AuAgF6 [P3] | r2SCAN | theoretical density 5.202 g cm⁻³ | mean distance to the closest neighbouring atom 2.017 angstrom | a 5.681 angstrom | unit cell dimension c 14.35 angstrom
Cs2BaCdAs2 [I4mm] | HSE06 | theoretical density 4.726 g cm⁻³ | mean distance to the closest neighbouring atom 3.201 angstrom | a 10.49 angstrom | unit cell dimension c 17.01 angstrom